Simulation summary

Task: estimate the r²SCAN result for LiB3C (Pnma).
Answer: energy of formation -0.21 eV/atom

Q: What does r2SCAN+rVV10 give for Cs2ZrF6 (P-3m1)?
A: The energy of formation is -3.74 eV/atom.

Q: What does r²SCAN give for Y3B10C4 (Amm2) (spin polarisation off)?
A: The energy of formation is -0.41 eV/atom.

Task: estimate the r2SCAN+U result for the barium titanium technetium oxide Ba3Ti2Tc2O11 (P2/m).
Answer: energy of formation -2.85 eV/atom